a (111) superlattice of perovskite BaTiO3 and BaZrO3, 1 and 1 cation planes in turn, stress-free | DFT (PBEsol) (remark: not checked against measurements) | total energy minus the combined energy of 0.5 BaTiO3 and 0.5 BaZrO3, each in the perovskite structure: -3.2 meV per formula unit